r2SCAN+rVV10 predicts that SbP8 in C2/m has a bulk modulus of 33 GPa.
r²SCAN predicts that SrCa2Te2I2 in R-3m has a formation energy of -1.9 eV per atom.
r2SCAN+rVV10 gives Hg3As2Se6 in I-43m a density of 6.15 g/cm³.
HSE06+D3 predicts that WMo2S14 in P312 has a theoretical band gap of 2.4 eV.
G0W0@r2SCAN (with r2SCAN's spin-orbit coupling added) predicts that rock-salt SrO in Fm-3m has a theoretical least direct gap by G0W0 with spin-orbit coupling of 5.71 eV and a theoretical excess of the least direct gap over the band gap by G0W0 with spin-orbit coupling of 0.11 eV.
r²SCAN predicts that YRhO3 in Cmcm has a net magnetic moment of 0.0 μB per atom.
HSE gives K27Li5Si32 in P1 a volume of 30 Å³ per atom.
HSE gives HgSn4Se4 in C2/m a theoretical band gap of 1.0 eV.
r²SCAN predicts that Sc2HfO5 in C2/c has a density of 5.87 g/cm³, an energy above competing phases of 51 meV/atom and a cohesive energy of 7.37 eV/atom.
HSE gives Na3LiMg2Zn2F12 in I4_1/acd a theoretical least direct gap of 7.30 eV.
r²SCAN predicts that the (0001) facet of Dy2O3 in P-3m1 (remark: 4f levels left out) has an ionization potential of 6.6 eV.
HSEsol gives Sr2TiGeO6 in Fm-3m a theoretical band gap of 4.5 eV.
r2SCAN+rVV10 predicts that the (101) facet of MgSi4C3N2 in I-4m2 (remark: may be polar) has a surface energy of 3.1 J/m².
r²SCAN gives AgZn2InS4 in I-4 a volume of 22 Å³ per atom.
r2SCAN+rVV10 predicts that the (112) facet of Li2MgSiTe4 in I-42m has a surface energy of 0.5 J/m².
r²SCAN gives the (110) facet of YThSi2 in P2_1/m a work function of 3.1 eV.